WC run on orthorhombic ordered In0.25Al0.75P (space group Amm2), -2% biaxial strain in the (100) plane finished: energy relative to the unstrained structure = 8.619 meV/atom, half-trace of the in-plane stress tensor (compression negative) = -3.176 GPa
HSE06 run on HfCo2P2 (space group P-3m1) finished: electronic density of states near the Fermi level (within about 0.2 eV) = 0.444 states/eV per atom
r²SCAN run on rhombohedral Sn3TiS8 (space group R-3m), -1% biaxial strain in the (11-20) plane finished: a-axis lattice constant = 7.327 Å, lattice constant c = 17.31 Å, volumetric mass density = 4.056 g/cm3, average nearest-neighbor distance = 2.503 Å, shortest bond length from Ti to its first coordination sphere = 2.459 Å, longest Ti–X distance (X = first-shell neighbor) = 2.465 Å
PBEsol run on trigonal ordered W0.5Mo0.5S3 (space group P3m1) finished: calculated band gap = 0.0 eV
r²SCAN run on cubic Pd3Sb (space group Pm-3m), on the lattice of Ni3Sb finished: average nearest-neighbor distance = 2.612 Å, average nearest-neighbor distance at the 12-coordinate Pd site = 2.612 Å
PET-OMat-S (machine-learned potential) run on orthorhombic SnCu2BaS4 (space group I222) finished: volume = 25 Å³ per atom
HSE06+BSE run on orthorhombic Mg2BeSeTe2 (space group Imm2) finished: median optical excitation energy = 5.057 eV
rev-vdW-DF2 run on InSbS3 (space group Cmc21) finished: volume = 24 Å³ per atom